Compound	Case	Theory	Remark	Result
bare Ta(110)	surface Ta atom (bonded to H and 10 Ta, and to Si of the adsorbate; 0.1 Å above the adsorbate-free surface's top heavy atom; one of 4 alike) beside the adsorbed product of the step Si2H6 → SiH3* + SiH3*, coverage 0.81 per nm²	r2SCAN+rVV10	the product may have lower forms	d_Ta-H 1.92 Å; lower end of the Ta–Ta bond-length range 2.77 Å; longest Ta–Ta bond length 3.40 Å; bond length between surface Ta and adsorbate Si 2.63 Å
amorphous In-Ga oxide (In:Ga = 2:1)	In atom (bonded to 6 O; 2.63 Å from the defect) at interstitial H (charge +1; as a hydroxyl; nearest metals Ga at 2.4 Å, In at 2.6 Å, Ga at 2.7 Å, In at 2.7 Å and Ga at 2.8 Å)	r2SCAN meta-GGA	not checked against measurements; a learned potential made the glass; without the cell's charged background, about 0.2 eV higher per unit of positive charge; with the core hole its sign may differ	initial-state indium 1s core-electron binding energy minus its mean value in the film without defects 0.30 eV; initial-state indium 1s core-electron binding energy minus that of the same atom without the defect 0.04 eV
a-InZnO (In:Zn = 5:1)	In atom (bonded to 5 O; 3.63 Å from the defect) at interstitial H (charge -1; as H on metal; nearest metals In at 1.8 Å, In at 2.3 Å, In at 2.5 Å, In at 3.1 Å and In at 3.1 Å)	r2SCAN meta-GGA	not checked against measurements; a learned potential made the glass; usually not the lowest form at this charge; includes a lasting rearrangement of the glass; without the cell's charged background, about 0.2 eV higher per unit of positive charge; with the core hole its sign may differ	initial-state indium 1s core-electron binding energy minus its mean value in the film without defects 0.43 eV; initial-state indium 1s core-electron binding energy minus that of the same atom without the defect 0.09 eV
amorphous SiO2 with 1.4 free OH per nm²	etch step (*O)2SiF2 + HF(g) → (*O)SiF3 + *OH (HF breaking the Si-O back bond; once the site has reacted with 1 HF), at the Si that starts bonded to F at 1.58, F at 1.58, O at 1.59 and O at 1.61 Å, whose 1.59 Å bond breaks, 1.45 nm² cell	rev-vdW-DF2//r2SCAN+rVV10	r2SCAN+rVV10 missed its lab check on barriers; one patch of a glass that a learned potential made; one site of one small amorphous model; the surface is metastable, as it has a lower form	activation energy Ea with respect to the adsorbed reactant state 0.95 eV; TS energy relative to isolated reactants 0.48 eV; effective activation energy Ea,eff (greatest rise from any state to any later state) 0.95 eV